{"formula": "TiSiO4", "sg": "P-6m2", "case": "+3% uniaxial strain along [1-100], other dimensions held", "xc": "rigid-ion Morse (force field)", "remark": "without LO-TO splitting", "highest optical phonon frequency at Γ [cm^-1]": 1020}